DFT results

Compound, Symmetry, System, Method, Remark, Result
Ti₄W, P2₁/m, "(010)-oriented surface, 4.6 Å film", HSE06, -, mean density of states in a window of roughly ±0.2 eV centred on E_F 1.062 states/eV per atom
magnesium germanium nitride, I4̄2d, -, rMS-RPBEl, -, electron band mass 0.24 mₑ
Sr₂LaMn₂O₇, I4mm, "neutral vacancy on the La sublattice (V_{La}), 48-atom cell", optPBE-vdW, -, spin polarisation near the Fermi level 85.49 %; net magnetic moment of the simulation cell (spin only) 25 Bohr magnetons; largest local magnetic moment (spin contribution) 2.790 Bohr magnetons
ZrVSe4, P21, -, HSE06, -, calculated bandgap energy 0.0 eV
Ti₄AuC₂Sb, P6̄m2, "(112̄0)-oriented surface, 7.8 Å film", HSE06, -, mean density of states in a window of roughly ±0.2 eV centred on E_F 0.374 states/eV per atom
In₁₅FeSe₁₆, P3m1, -, r2SCAN+rVV10, -, calculated widest band gap in the vicinity of the Fermi level 0.207 eV; calculated energy separation between the highest filled and lowest empty states 0.207 eV
Fe₂PtCo₄Ni₂, C2/m, -, MACE-MPA-0 (machine-learned potential), -, S-wave velocity of the polycrystalline material 2.932 km s⁻¹; Debye temperature derived from elastic moduli 428.2 K
Mg₆Ir₂Ag, P3̄m1, "(0001)-oriented surface, 8.5 Å film", HSE12s, doubtful: it includes the strain energy of another functional's geometry, surface energy per unit area 1.1 J/m2
trivanadium tetrasulfide, C2/m, "(010)-oriented surface, 4.8 Å film", PBEsol, not the ground state, calculated bandgap energy 0.0 eV
CrS2, R3m, "sheet, 1 layer", HSE06+D3, -, energy of cleavage 0.3 J/m2
KNaGe₂As₂, P3m1, -, PET-OMAD-S (machine-learned potential), -, elastic stiffness constant C44 17.42 GPa; Poisson's ratio (Voigt–Reuss–Hill average) 0.246; polycrystalline longitudinal elastic wave velocity v_l 3.853 km s⁻¹; S-wave velocity of the polycrystalline material 2.235 km s⁻¹; Debye temperature derived from elastic moduli 252.6 K
LiCaGaF₆, P312, -, PET-MAD-S 1.6+D3(BJ) (machine-learned potential), -, elastic stiffness constant C44 51.06 GPa; Poisson's ratio (Voigt–Reuss–Hill average) 0.282; polycrystalline longitudinal elastic wave velocity v_l 5.848 km s⁻¹; S-wave velocity of the polycrystalline material 3.223 km s⁻¹; Debye temperature derived from elastic moduli 468.0 K
Ga₂Si₂O₇, C2/m, "Ga-site In (In_{Ga}), 1 in 8", DD-r2SCANH, -, calculated widest band gap in the vicinity of the Fermi level 7.289 eV; calculated energy separation between the highest filled and lowest empty states 7.289 eV
Ca6ZnAl, C2/m, "neutral Ca-on-Zn antisite, 32-atom cell", r2SCAN, -, average nearest-neighbor outward relaxation at the defect site 0.263 angstrom; maximum change in position of a host atom 0.274 angstrom
Ta₄NbV₃C₄, P3m1, "neutral native C interstitial (Cᵢ), 48-atom cell", vdW-DF2, -, calculated energy separation between the highest filled and lowest empty states 0.000 eV
Ag8As, I4/mmm, "(100) surface, 4.3 Å film", r2SCAN, -, surface energy per unit area 1.1 J/m2
Zr₅Zn, P4/mmm, "Zn-site In (In_{Zn}), 11.1% In", r2SCAN, -, mean density of states in a window of roughly ±0.4 eV centred on E_F 1.120 states/eV per atom
PtTa₂Se₆, -, "Ta-site W (W_{Ta}) in a sheet, 1 in 6", r2SCAN-L, -, mean density of states in a window of roughly ±0.4 eV centred on E_F 0.198 states/eV per atom
Pd₂AgSn₄, R3̄m, "Sn-site Ga (Ga_{Sn}) (10-fold site), 1 in 16", HSE12, -, mean density of states in a window of roughly ±0.4 eV centred on E_F 0.311 states/eV per atom
Ti₅Cu₃, P4/mmm, -, HSE12, -, mean density of states in a window of roughly ±0.4 eV centred on E_F 0.477 states/eV per atom
Y₂Pt₂Bi, P4/mbm, -, HSE06, doubtful, mean density of states in a window of roughly ±0.2 eV centred on E_F 0.333 states/eV per atom
Sc6In2N, Fm-3m, -, HSE06, doubtful: it includes the strain energy of another functional's geometry, ΔH_f -0.8 eV atom⁻¹
Li₃NpO₄, Fmmm, "Li-site Ca (Ca_{Li}) (site 1 of 3), 1 in 12", PBEsol+SOC, "doubtful: the moment doesn't fit the electron count, so bands are partly filled on this k-mesh", net magnetic moment of the simulation cell (spin only) 7.693 Bohr magnetons; largest local magnetic moment (spin contribution) 2.049 Bohr magnetons; maximum absolute m_orb over all atomic sites 1.805 Bohr magnetons
Ti₄C₂O, C2/m, -, PBEsol+DMFT, -, largest lasting magnetic moment of any d shell in the paramagnetic regime 0.061 Bohr magnetons; max. instantaneous d moment 1.547 Bohr magnetons; QP mass enhancement 1.151